Calculated properties

* (21-30)-plane 180° domain wall of wz-CdS, IDB* wall with one kink per 2.5 unit cells, moving by kink propagation: DFT-PBEsol (remark: not checked against measurements) wall energy 118 mJ/m², barrier for the whole wall to move one step 66.7 mJ/m², change in polarization across the wall 106.8 μC/cm²